TiTa2Cr (P4/mmm) by MACE-MPA-0 (machine-learned potential) -> c44 58.39 GPa, VRH Poisson's ratio 0.346, longitudinal wave speed cL in a polycrystal 4.640 km s⁻¹, shear sound speed (polycrystalline) 2.252 km s⁻¹, elastic Debye temperature θD 297.4 K